Computed values

GGA-PBEsol run on Fe5Ta4Ti (P4/mmm), +2.4% biaxial (001) strain at constant perpendicular cell length finished: mean NN distance = 2.643 Å, shortest bond length from Fe to its first coordination sphere = 2.629 Å, longest Fe bond length in the first coordination shell = 3.077 Å
r²SCAN run on ZrN (P-62m), same cell size and shape as ZrO finished: mean NN distance = 2.210 Å, average nearest-neighbor distance at the 5-coordinate N site = 2.242 Å
r²SCAN run on AlMn4Ti (F-43m), -4.5% biaxial (111) strain at constant perpendicular cell length finished: mean NN distance = 2.371 Å, shortest bond length from Mn to its first coordination sphere = 2.228 Å, longest Mn bond length in the first coordination shell = 2.317 Å
r²SCAN run on PbSnMo6 (Pm-3), +1.5% biaxial (001) strain at constant perpendicular cell length finished: mean NN distance = 2.627 Å, shortest bond length from Sn to its first coordination sphere = 2.867 Å, longest Sn bond length in the first coordination shell = 2.896 Å